Simulation summary

| crystal | symmetry | theory | valence-band hole effective mass within the ab plane [m_e] | c-axis hole effective mass [m_e] |
|---|---|---|---|---|
| ZnHg2K3F9 | P-3m1, #164 | r²SCAN | 1.0 | 1.0 |